Task: estimate the r²SCAN result for Mg7Al22O40 (Cm).
Answer: density 3.61 g cm⁻³, decomposition energy ΔEd (compound minus competing phases) 41 meV per atom and cohesive energy (E_coh) 6.19 eV atom⁻¹

Q: What does r²SCAN give for SrMg3In (I4mm)?
A: The density is 3.16 g cm⁻³, the decomposition energy ΔEd (compound minus competing phases) is 79 meV per atom, the cohesive energy (E_coh) is 2.04 eV atom⁻¹ and the total DOS at the Fermi energy is 0.69 per eV per atom.

In the lab, Ge (Fd-3m) shows a density of 5.4 g/cm³ (printed as specific gravity) and a cohesive energy of 3.87 eV per atom (bulk 3D crystal).
Q: What does r²SCAN give for 4H-Ge (P63/mmc)?
A: The density is 5.29 g cm⁻³, the decomposition energy ΔEd (compound minus competing phases) is 8 meV per atom and the cohesive energy (E_coh) is 3.87 eV atom⁻¹.

In experiments on PdTe (P63/mmc), the density is 9.18 g/cm³ (kotulskite, nickeline type) and the cohesive energy is 626 kJ/mol (heats of formation).
Task: estimate the r²SCAN result for kotulskite (palladium monotelluride) (P63/mmc).
Answer: density 8.94 g cm⁻³, decomposition energy ΔEd (compound minus competing phases) 23 meV per atom, cohesive energy (E_coh) 3.54 eV atom⁻¹ and total DOS at the Fermi energy 0.53 per eV per atom

Q: What does r²SCAN+U give for Lu2VO5 (I-4)?
A: The density is 8.25 g cm⁻³ and the decomposition energy ΔEd (compound minus competing phases) is 26 meV per atom.

Q: What does r²SCAN+rVV10 give for cubic perovskite rubidium lead trichloride (Pm-3m)?
A: The density is 3.75 g cm⁻³, the decomposition energy ΔEd (compound minus competing phases) is 91 meV per atom and the cohesive energy (E_coh) is 3.30 eV atom⁻¹.

Task: estimate the r²SCAN result for ScW2CoB3 (Cmcm).
Answer: density 11.20 g cm⁻³, decomposition energy ΔEd (compound minus competing phases) 115 meV per atom, cohesive energy (E_coh) 6.62 eV atom⁻¹ and total DOS at the Fermi energy 0.39 per eV per atom

Task: estimate the r²SCAN result for Ba2OsC2 (P63/m).
Answer: density 6.71 g cm⁻³, decomposition energy ΔEd (compound minus competing phases) 128 meV per atom, cohesive energy (E_coh) 5.45 eV atom⁻¹ and total DOS at the Fermi energy 0.27 per eV per atom

Task: estimate the r²SCAN result for Ti3CrSn8 (C2).
Answer: density 7.21 g cm⁻³, decomposition energy ΔEd (compound minus competing phases) 68 meV per atom, cohesive energy (E_coh) 3.76 eV atom⁻¹ and total DOS at the Fermi energy 0.63 per eV per atom

Task: estimate the r²SCAN+U+rVV10 result for GeW2O7 (P21/c).
Answer: density 8.52 g cm⁻³

Task: estimate the r²SCAN result for full-Heusler Co2FeSi.
Answer: density 7.63 g cm⁻³, decomposition energy ΔEd (compound minus competing phases) -43 meV per atom, cohesive energy (E_coh) 5.11 eV atom⁻¹ and total DOS at the Fermi energy 0.17 per eV per atom

Q: What does r²SCAN give for FeNi2Au (Cmcm)?
A: The density is 12.06 g cm⁻³, the decomposition energy ΔEd (compound minus competing phases) is 19 meV per atom, the cohesive energy (E_coh) is 4.42 eV atom⁻¹ and the total DOS at the Fermi energy is 0.51 per eV per atom.

Q: What does r²SCAN+U give for RuWO4 (I41md)?
A: The density is 8.83 g cm⁻³ and the decomposition energy ΔEd (compound minus competing phases) is 80 meV per atom.

Task: estimate the r²SCAN result for TcRu3 (Pmmn).
Answer: density 12.21 g cm⁻³, decomposition energy ΔEd (compound minus competing phases) 5 meV per atom, cohesive energy (E_coh) 6.35 eV atom⁻¹ and total DOS at the Fermi energy 0.68 per eV per atom

Q: What does r²SCAN give for Cs2CuF6 (I4/mmm)?
A: The density is 4.14 g cm⁻³, the decomposition energy ΔEd (compound minus competing phases) is -45 meV per atom and the cohesive energy (E_coh) is 3.39 eV atom⁻¹.

Q: What does r²SCAN+rVV10 give for Ru3AlSb4 (P4/nmm)?
A: The density is 8.78 g cm⁻³, the decomposition energy ΔEd (compound minus competing phases) is 204 meV per atom, the cohesive energy (E_coh) is 4.57 eV atom⁻¹ and the total DOS at the Fermi energy is 0.41 per eV per atom.

Task: estimate the r²SCAN result for LaMn2B6 (Immm).
Answer: density 5.98 g cm⁻³, decomposition energy ΔEd (compound minus competing phases) 29 meV per atom, cohesive energy (E_coh) 5.79 eV atom⁻¹ and total DOS at the Fermi energy 0.24 per eV per atom

Q: What does r²SCAN give for Ni6Ir (R-3) (spin-paired calculation)?
A: The density is 11.75 g cm⁻³, the cohesive energy (E_coh) is 4.94 eV atom⁻¹ and the total DOS at the Fermi energy is 1.895 per eV per atom.

Task: estimate the r²SCAN+rVV10 result for NiZnAsBr (P-3m1).
Answer: density 6.31 g cm⁻³, decomposition energy ΔEd (compound minus competing phases) 72 meV per atom, cohesive energy (E_coh) 3.27 eV atom⁻¹ and total DOS at the Fermi energy 0.29 per eV per atom

Task: estimate the r²SCAN result for NiAuB (P-3m1).
Answer: density 12.41 g cm⁻³, decomposition energy ΔEd (compound minus competing phases) 378 meV per atom, cohesive energy (E_coh) 4.54 eV atom⁻¹ and total DOS at the Fermi energy 0.25 per eV per atom

Task: estimate the r²SCAN+rVV10 result for Hg3(SO4)S2 (Cmc21).
Answer: density 7.02 g cm⁻³ and cohesive energy (E_coh) 3.16 eV atom⁻¹

Q: What does r²SCAN give for ScMo2N3 (C2/c)?
A: The density is 7.40 g cm⁻³, the decomposition energy ΔEd (compound minus competing phases) is 14 meV per atom and the cohesive energy (E_coh) is 6.02 eV atom⁻¹.

Q: What does r²SCAN+rVV10 give for GeTeS4 (P1)?
A: The density is 3.33 g cm⁻³, the decomposition energy ΔEd (compound minus competing phases) is 27 meV per atom and the cohesive energy (E_coh) is 3.32 eV atom⁻¹.

Q: What does r²SCAN give for Al2RuO6 (P42/mnm)?
A: The density is 4.91 g cm⁻³, the decomposition energy ΔEd (compound minus competing phases) is 50 meV per atom, the cohesive energy (E_coh) is 5.59 eV atom⁻¹ and the total DOS at the Fermi energy is 0.21 per eV per atom.